Computed values

formula & space group & theory & remark & result \\
\hline
KAg2SbS4 & I-42m, No. 121 & HSE06 + spin-orbit coupling & - & S (undoped, τ ∝ 1/DOS, 600 K) -837 uV/K; S (undoped, τ ∝ 1/DOS, 900 K) -589 uV/K \\
Ag3VS4 & Pmn21, No. 31 & HSE06 + spin-orbit coupling & - & S (undoped, τ ∝ 1/DOS, 900 K) 725 uV/K \\
PdSO3 & P21/m & r2SCAN + spin-orbit coupling & The undoped crystal's own electrons and holes change the coefficient by 10 μV/K or more up to 10¹⁹ per cm³ at 900 K, and the second set's often at heavier doping and lower temperature too. Those values hang on the gap, and on giving electrons and holes the same relaxation time. r2SCAN usually makes a gap too narrow. HSE06 gives these bands a gap of 2.38 eV & S (undoped, τ ∝ 1/DOS, 600 K) -884 uV/K; S (undoped, τ ∝ 1/DOS, 900 K) -622 uV/K \\
Ba2ZnBiP & P21/m, No. 11 & r2SCAN + spin-orbit coupling & The undoped crystal's own electrons and holes change the coefficient by 10 μV/K or more up to 10¹⁸ per cm³ at 600 K and up to 10¹⁹ at 900 K, and the second set's often at heavier doping and lower temperature too. Those values hang on the gap, and on giving electrons and holes the same relaxation time. r2SCAN usually makes a gap too narrow. HSE06 gives these bands a gap of 0.64 eV & S (undoped, τ ∝ 1/DOS, 300 K) 704 uV/K; S (undoped, τ ∝ 1/DOS, 600 K) 359 uV/K; S (undoped, τ ∝ 1/DOS, 900 K) 244 uV/K \\
α-BaAl2Ge2 & - & HSE06 + spin-orbit coupling & - & S (undoped, τ ∝ 1/DOS, 300 K) -38 uV/K; S (undoped, τ ∝ 1/DOS, 600 K) -49 uV/K; S (undoped, τ ∝ 1/DOS, 900 K) -52 uV/K \\
delta′-niobium nitride & P63/mmc, No. 194 & r2SCAN + spin-orbit coupling & The undoped crystal's own electrons and holes change the coefficient by 10 μV/K or more up to 10²¹ per cm³ at 300 K, up to 10²¹ at 600 K and up to 10²¹ at 900 K, and the second set's often at heavier doping and lower temperature too. Those values hang on the overlap, and on giving electrons and holes the same relaxation time. r2SCAN can close a real gap. HSE06 gives these bands no gap & S (undoped, τ ∝ 1/DOS, 300 K) -5 uV/K; S (undoped, τ ∝ 1/DOS, 600 K) -11 uV/K; S (undoped, τ ∝ 1/DOS, 900 K) -16 uV/K \\
Rb2P3 & Fmmm, No. 69 & r2SCAN + spin-orbit coupling & The undoped crystal's own electrons and holes change the coefficient by 10 μV/K or more up to 10¹⁸ per cm³ at 900 K, and the second set's often at heavier doping and lower temperature too. Those values hang on the gap, and on giving electrons and holes the same relaxation time. r2SCAN usually makes a gap too narrow. HSE06 gives these bands a gap of 1.35 eV & S (undoped, τ ∝ 1/DOS, 600 K) -280 uV/K; S (undoped, τ ∝ 1/DOS, 900 K) -152 uV/K \\
Cd5SeS4 & R3m & r2SCAN + spin-orbit coupling & - & S (undoped, τ ∝ 1/DOS, 600 K) -933 uV/K; S (undoped, τ ∝ 1/DOS, 900 K) -634 uV/K \\
Y4MgSe7 & Cm & r2SCAN + spin-orbit coupling & The undoped crystal's own electrons and holes change the coefficient by 10 μV/K or more up to 10¹⁸ per cm³ at 900 K, and the second set's often at heavier doping and lower temperature too. Those values hang on the gap, and on giving electrons and holes the same relaxation time. r2SCAN usually makes a gap too narrow. HSE06 gives these bands a gap of 1.31 eV & S (undoped, τ ∝ 1/DOS, 600 K) -39 uV/K; S (undoped, τ ∝ 1/DOS, 900 K) -110 uV/K \\
CaAgBi & P63mc, No. 186 & r2SCAN + spin-orbit coupling & The undoped crystal's own electrons and holes change the coefficient by 10 μV/K or more up to 10²⁰ per cm³ at 300 K, up to 10²⁰ at 600 K and up to 10²⁰ at 900 K, and the second set's often at heavier doping and lower temperature too. Those values, of which some even have their sign reversed, hang on the overlap, and on giving electrons and holes the same relaxation time. r2SCAN can close a real gap. HSE06 gives these bands no gap & S (undoped, τ ∝ 1/DOS, 300 K) 66 uV/K; S (undoped, τ ∝ 1/DOS, 600 K) 67 uV/K; S (undoped, τ ∝ 1/DOS, 900 K) 56 uV/K \\
BaCaAs2 & P-62m, No. 189 & HSE06 + spin-orbit coupling & - & S (undoped, τ ∝ 1/DOS, 300 K) -225 uV/K; S (undoped, τ ∝ 1/DOS, 600 K) -136 uV/K; S (undoped, τ ∝ 1/DOS, 900 K) -194 uV/K \\
GaAlSb2 & R3m, No. 160 & r2SCAN + spin-orbit coupling & The undoped crystal's own electrons and holes change the coefficient by 10 μV/K or more up to 10¹⁸ per cm³ at 600 K and up to 10¹⁹ at 900 K, and the second set's often at heavier doping and lower temperature too. Those values hang on the gap, and on giving electrons and holes the same relaxation time. r2SCAN usually makes a gap too narrow. HSE06 gives these bands a gap of 0.81 eV & S (undoped, τ ∝ 1/DOS, 300 K) -848 uV/K; S (undoped, τ ∝ 1/DOS, 600 K) -422 uV/K; S (undoped, τ ∝ 1/DOS, 900 K) -282 uV/K \\
antiperovskite Sc3TlC & - & HSE06 + spin-orbit coupling & - & S (undoped, τ ∝ 1/DOS, 300 K) 24 uV/K; S (undoped, τ ∝ 1/DOS, 600 K) 23 uV/K; S (undoped, τ ∝ 1/DOS, 900 K) 28 uV/K \\
Ba5Au2O8 & I4/mmm, No. 139 & r2SCAN + spin-orbit coupling & - & S (undoped, τ ∝ 1/DOS, 900 K) -928 uV/K \\
BaPtAs & P213, No. 198 & HSE06 + spin-orbit coupling & - & S (undoped, τ ∝ 1/DOS, 300 K) -27 uV/K; S (undoped, τ ∝ 1/DOS, 600 K) -28 uV/K; S (undoped, τ ∝ 1/DOS, 900 K) -28 uV/K \\
SrBiO3 & C2/c, No. 15 & r2SCAN + spin-orbit coupling & The undoped crystal's own electrons and holes change the coefficient by 10 μV/K or more up to 10¹⁸ per cm³ at 600 K and up to 10¹⁹ at 900 K, and the second set's often at heavier doping and lower temperature too. Those values, of which some even have their sign reversed, hang on the gap, and on giving electrons and holes the same relaxation time. r2SCAN usually makes a gap too narrow. HSE06 gives these bands a gap of 1.29 eV & S (undoped, τ ∝ 1/DOS, 600 K) -693 uV/K; S (undoped, τ ∝ 1/DOS, 900 K) -466 uV/K \\
CaCdGe & P-62m, No. 189 & r2SCAN + spin-orbit coupling & The undoped crystal's own electrons and holes change the coefficient by 10 μV/K or more up to 10²⁰ per cm³ at 300 K, up to 10²⁰ at 600 K and up to 10²⁰ at 900 K, and the second set's often at heavier doping and lower temperature too. Those values, of which some even have their sign reversed, hang on the overlap, and on giving electrons and holes the same relaxation time. r2SCAN can close a real gap. HSE06 gives these bands no gap & S (undoped, τ ∝ 1/DOS, 300 K) 17 uV/K; S (undoped, τ ∝ 1/DOS, 600 K) 18 uV/K; S (undoped, τ ∝ 1/DOS, 900 K) 8 uV/K \\
AgScSe2 & P-3m1, No. 164 & HSE06 + spin-orbit coupling & - & S (undoped, τ ∝ 1/DOS, 900 K) 697 uV/K \\
LiSi (lithium monosilicide) & I41/a, No. 88 & r2SCAN + spin-orbit coupling & The undoped crystal's own electrons and holes change the coefficient by 10 μV/K or more up to 10¹⁹ per cm³ at 300 K, up to 10²⁰ at 600 K and up to 10²⁰ at 900 K, and the second set's often at heavier doping and lower temperature too. Those values, of which some even have their sign reversed, hang on the gap, and on giving electrons and holes the same relaxation time. r2SCAN usually makes a gap too narrow. HSE06 gives these bands a gap of 0.23 eV & S (undoped, τ ∝ 1/DOS, 300 K) 54 uV/K; S (undoped, τ ∝ 1/DOS, 600 K) 22 uV/K; S (undoped, τ ∝ 1/DOS, 900 K) 16 uV/K \\
rock-salt CdS & Fm-3m & r2SCAN + spin-orbit coupling & The undoped crystal's own electrons and holes change the coefficient by 10 μV/K or more up to 10¹⁸ per cm³ at 600 K and up to 10¹⁹ at 900 K, and the second set's often at heavier doping and lower temperature too. Those values, of which some even have their sign reversed, hang on the gap, and on giving electrons and holes the same relaxation time. r2SCAN usually makes a gap too narrow. HSE06 gives these bands a gap of 1.23 eV & S (undoped, τ ∝ 1/DOS, 600 K) -596 uV/K; S (undoped, τ ∝ 1/DOS, 900 K) -399 uV/K \\
Sr3Ca3As4P2 & P-62m, No. 189 & HSE06 + spin-orbit coupling & - & S (undoped, τ ∝ 1/DOS, 300 K) -454 uV/K; S (undoped, τ ∝ 1/DOS, 600 K) -255 uV/K; S (undoped, τ ∝ 1/DOS, 900 K) -192 uV/K \\
Cd3SiO5 (tricadmium silicate) & P4/nmm, No. 129 & r2SCAN + spin-orbit coupling & - & S (undoped, τ ∝ 1/DOS, 900 K) -836 uV/K \\
K2U2O7 (potassium diuranate) & P21/c, No. 14 & r2SCAN + spin-orbit coupling & - & S (undoped, τ ∝ 1/DOS, 900 K) -271 uV/K \\
ZrRhP & Pnma, No. 62 & HSE06 + spin-orbit coupling & - & S (undoped, τ ∝ 1/DOS, 300 K) -39 uV/K; S (undoped, τ ∝ 1/DOS, 600 K) -42 uV/K; S (undoped, τ ∝ 1/DOS, 900 K) -44 uV/K \\